Computed values

Si–C bond-breaking reaction of Si(OH)F2-CH2SiH3 (a cluster modeling SiC or SiCO) with HF2⁻ in water, extra explicit waters: 3, etchant: 1 M, mechanism: associative | PBE0-D3(BJ)/SMD//B3LYP-D4 (remark: this method missed its lab check) | Gibbs energy of the third intermediate relative to the separated reactants (adduct, 25 °C): 23.3 kJ/mol | Gibbs energy of the fourth transition state relative to the separated reactants (Si-C breaks and H transfer, 25 °C): 113.2 kJ/mol | Gibbs energy of the product complex relative to the separated reactants (25 °C): -85.2 kJ/mol